Calculated properties

According to HSE, a (001)-oriented LaPdSn2 surface [Cmcm, orthorhombic] (t_film = 4.6 Å) has a WF of 4.31 eV.
According to r²SCAN, the (110) surface of WCr8 [I4/mmm] (18.2 Å film) has a WF of 4.80 eV.
According to HSE, a (100)-oriented film of HfPd2Au6 (film thickness ~12 Å, plane indexed on the ordered lattice, Hg replacing the outermost Au atoms) has a WF of 4.22 eV.
At the GGA-PBEsol level, the (10-10) surface of Sc3IrRh2Sn3 [P-62m] (19.2 Å film) shows a WF of 4.10 eV.
At the HSE level, the (101) surface of Ti5Sb3 [I4/mcm] (12.0 Å film) shows a WF of 4.02 eV.
At the r²SCAN level, a (11-20)-oriented Zr2Nb2CN3 surface [R3m, rhombohedral] (t_film = 4.8 Å) shows a WF of 3.32 eV.
According to GAM, a (110)-oriented film of CaLaZnIn (thickness ≈ 8 Å) has a WF of 3.24 eV.
According to r²SCAN, a (001) film of AgSnMnTe3 (about 9 Å thick (on the ordered crystal's own axes), with Se for the outermost Te) has a WF of 5.15 eV.
At the r²SCAN level, a (10-10)-oriented film of La6In2Sb (film thickness ~8 Å, plane indexed on the ordered lattice, Ga replacing the outermost In atoms) shows a WF of 2.87 eV.
According to rev-vdW-DF2, a (100)-oriented LaNbMnGe2 surface [I-4m2, tetragonal] (t_film = 8.1 Å) has a WF of 4.04 eV.
According to GGA-PBEsol, a (10-10)-oriented Mg2Ir3Sb surface [P-3m1, trigonal] (t_film = 15.3 Å) has a WF of 4.19 eV.
According to GGA-PBEsol, a (001)-oriented Ni4Au2Si7 surface [C2/m, monoclinic] (t_film = 7.5 Å) has a WF of 5.05 eV.
According to HSE, a (110) film of ScSbSe (about 11 Å thick (on the ordered crystal's own axes), with Y for the outermost Sc) has a WF of 3.32 eV.
According to GGA-PBEsol, a (110)-oriented Mg5Zn surface [P4/mmm, tetragonal] (t_film = 6.7 Å) has a WF of 3.68 eV.
According to GGA-PBEsol, a (110)-oriented Mg4Sc5Ni surface [P4/mmm, tetragonal] (t_film = 9.0 Å) has a WF of 3.46 eV.
According to r²SCAN, a (001)-oriented film of Rh4Pd (~14 Å slab cut parallel to {110} of the cubic parent structure, with Pt occupying the outermost Rh sites) has a WF of 5.37 eV.
According to optB88-vdW, a sheet of TaPtSe2Te2 [Pm] (2 layers) (remark: doubtful) has a WF of 4.53 eV.
At the r²SCAN level, a (10-10)-oriented VRu3 surface [P63/mmc, hexagonal] (t_film = 14.0 Å) shows a WF of 4.65 eV.
At the mTASK level, a (10-10) film of Pd4Cu3Ga2 (about 7 Å thick (on the ordered crystal's own axes)) (remark: doubtful) shows a WF of 4.00 eV.
At the SCAN+rVV10 level, a (010) film of RuCuO4 (about 9 Å thick ({100} on the underlying tetragonal axes)) shows a WF of 6.54 eV.
At the GGA-PBEsol level, the (10-10) surface of GaAl5 [P-3m1] (4.9 Å film) shows a WF of 4.17 eV.
At the PBEsol+SOC level, the (001) surface of LiUN2 [I41/amd] (16.5 Å film) (remark: doubtful) shows a WF of 1.93 eV.
At the HISS level, a (001)-oriented OsBiSe surface [P21/c, monoclinic] (t_film = 12.0 Å) (remark: doubtful: the run may have ended in a false, metastable or unconverged electronic or spin state) shows a WF of 4.78 eV.
According to GAM, a (11-20)-oriented BaZn2Al surface [R-3m, rhombohedral] (t_film = 8.8 Å) has a WF of 3.12 eV.
At the r²SCAN+SOC level, a (110)-oriented Zr4Al surface [I4/m, tetragonal] (t_film = 9.9 Å) shows a WF of 3.34 eV.
According to GGA-PBEsol, a (110)-oriented VMn2Co surface [Fm-3m, cubic] (t_film = 4.0 Å) (remark: doubtful) has a WF of 4.63 eV.
At the r²SCAN+rVV10 level, the (101) surface of RuNi2Ga3 [P4/mmm] (8.4 Å film) shows a WF of 4.65 eV.
According to GGA-PBEsol, a (010)-oriented Zr2NiGe2 surface [C2/m, monoclinic] (t_film = 7.9 Å) has a WF of 4.21 eV.
According to GGA-PBEsol, a (11-20)-oriented Rb5AgAs2 surface [R-3m, rhombohedral] (t_film = 8.9 Å) (remark: doubtful) has a WF of 2.51 eV.
According to DFT-LDA, a (100)-oriented CaNiGe surface [P4/nmm, tetragonal] (t_film = 8.3 Å) has a WF of 3.50 eV.
At the N12 level, a two-dimensional structure of Hf3Se2 shows a WF of 3.55 eV.
According to r²SCAN, the (11-20) surface of Sc4Au3In [R-3m] (9.6 Å film) has a WF of 3.81 eV.